- amorphous InGaZnO4 of low density (4.75 g/cm³), O atom (bonded to 1 In and 2 Ga; 2.78 Å from the defect) at interstitial H (charge -1; as a hydroxyl; nearest metals Zn at 2.3 Å, In at 2.6 Å, In at 2.7 Å, In at 2.8 Å and Ga at 2.9 Å): r²SCAN (remark: such values missed their lab check; a learned potential made the glass; metals trap two of the electrons, and in HSE06 such forms are almost never as stable as charge +1; includes a lasting rearrangement of the glass) ¹⁷O quadrupolar coupling constant C_Q 5.54 MHz, EFG asymmetry parameter η 0.62
- amorphous Ga-Zn oxide (Ga:Zn = 5:1), O atom (bonded to 2 Ga and 1 Zn; 3.03 Å from the defect) at an O vacancy holding one H (charge +1; as H on metal; the missing O was bonded to 2 Ga and 2 Zn; nearest metals Ga at 1.9 Å, Zn at 2.0 Å, Zn at 2.3 Å, Ga at 2.4 Å and Ga at 3.2 Å): LAK on r2SCAN geometries (remark: such values missed their lab check; a learned potential made the glass) ¹⁷O quadrupolar coupling constant C_Q 3.32 MHz
- amorphous In-Ga-O with In:Ga = 1:2, O atom (bonded to 3 Ga; 3.09 Å from the defect) at interstitial H (charge -1; as a hydroxyl; nearest metals Ga at 2.3 Å, Ga at 2.6 Å, Ga at 2.7 Å, In at 2.8 Å and Ga at 3.1 Å): LAK on r2SCAN geometries (remark: such values missed their lab check; a learned potential made the glass; metals trap two of the electrons, and in HSE06 such forms are almost never as stable as charge +1; includes a lasting rearrangement of the glass) ¹⁷O quadrupolar coupling constant C_Q 3.83 MHz
- amorphous Ga-Zn-O with Ga:Zn = 1:5, O atom (bonded to 1 Ga and 2 Zn; 3.99 Å from the defect) at an O vacancy holding one H (charge -1; as H on metal; the missing O was bonded to 1 Ga and 2 Zn; nearest metals Zn at 1.8 Å, Zn at 2.1 Å, Zn at 2.7 Å, Zn at 2.7 Å and Ga at 2.9 Å): r²SCAN (remark: such values missed their lab check; a learned potential made the glass; metals trap two of the electrons, and in HSE06 such forms are almost never as stable as charge +1) ¹⁷O quadrupolar coupling constant C_Q 4.59 MHz, EFG asymmetry parameter η 0.36
- amorphous 4:1:1 indium-gallium-zinc oxide, O atom (bonded to 3 In; 3.06 Å from the defect) at an O vacancy holding one H (charge +1; as H on metal; the missing O was bonded to 3 In and 1 Ga; nearest metals In at 2.2 Å, In at 2.2 Å, In at 2.3 Å, Ga at 2.4 Å and In at 3.1 Å): r²SCAN (remark: such values missed their lab check; a learned potential made the glass) ¹⁷O quadrupolar coupling constant C_Q 5.72 MHz, EFG asymmetry parameter η 0.47
- amorphous In-Ga-Zn oxide (In:Ga:Zn = 1:3:6), O atom (bonded to 2 In, 1 Ga and 1 Zn at 1.89 to 2.48 Å), defect-free, quenched sample 4: r²SCAN (remark: such values missed their lab check; a learned potential made the glass) ¹⁷O quadrupolar coupling constant C_Q -2.36 MHz, EFG asymmetry parameter η 0.47
- amorphous 3:1:1 indium-gallium-zinc oxide, O atom (bonded to 2 In and 1 Ga; 3.98 Å from the defect) at interstitial H (charge -1; as H on metal; nearest metals Zn at 1.7 Å, In at 1.9 Å, In at 3.0 Å, In at 3.3 Å and Ga at 3.4 Å): LAK on r2SCAN geometries (remark: such values missed their lab check; a learned potential made the glass; usually not the lowest form at this charge) ¹⁷O quadrupolar coupling constant C_Q 4.57 MHz
- amorphous In-Ga-O with In:Ga = 3:1, O atom (bonded to 3 In and 1 Ga; 3.21 Å from the defect) at an O vacancy holding one H (charge +1; as H on metal; the missing O was bonded to 3 In and 1 Ga; nearest metals Ga at 1.7 Å, In at 2.2 Å, In at 2.5 Å, Ga at 3.3 Å and In at 3.4 Å): HSE06 on r2SCAN geometries (remark: such values missed their lab check; a learned potential made the glass) ¹⁷O quadrupolar coupling constant C_Q 3.40 MHz
- amorphous 3:1:2 indium-gallium-zinc oxide, O atom (bonded to 1 In and 3 Zn; 3.81 Å from the defect) at an O vacancy (charge 0; the missing O was bonded to 1 In, 1 Ga and 2 Zn; nearest metals Ga at 1.7 Å, Zn at 1.8 Å, Zn at 1.9 Å, In at 2.6 Å and Ga at 3.3 Å): HSE06 on r2SCAN geometries (remark: such values missed their lab check; a learned potential made the glass) ¹⁷O quadrupolar coupling constant C_Q 2.20 MHz
- amorphous In-Ga oxide (In:Ga = 1:1), O atom (bonded to 1 In and 2 Ga at 1.86 to 2.09 Å), defect-free, quenched sample 3: r²SCAN (remark: such values missed their lab check; a learned potential made the glass; the sign means little, as η is near 1) ¹⁷O quadrupolar coupling constant C_Q -3.94 MHz, EFG asymmetry parameter η 0.95
- amorphous In-Zn-O with In:Zn = 1:3, O atom (bonded to 1 In and 4 Zn at 1.98 to 2.29 Å), undefected host, quenched structure no. 2: r²SCAN (remark: such values missed their lab check; a learned potential made the glass) ¹⁷O quadrupolar coupling constant C_Q -1.64 MHz, EFG asymmetry parameter η 0.71
- amorphous 2:1:2 indium-gallium-zinc oxide, O atom (bonded to 1 In and 2 Zn; 2.90 Å from the defect) at interstitial H (charge -1; as H on metal; nearest metals Zn at 1.8 Å, In at 1.9 Å, Zn at 2.4 Å, In at 3.3 Å and Zn at 3.4 Å): r²SCAN (remark: such values missed their lab check; a learned potential made the glass; usually not the lowest form at this charge) ¹⁷O quadrupolar coupling constant C_Q -4.04 MHz, EFG asymmetry parameter η 0.61